DFT results

- orthorhombic BaO12Pb3Ti4 in Pmm2, no. 25: DFT-r2SCAN CBM effective mass 0.93 m_0
- orthorhombic Ag3Sn5Sr2 in Ibam, no. 72: DFT-r2SCAN ΔH_f -0.36 eV/atom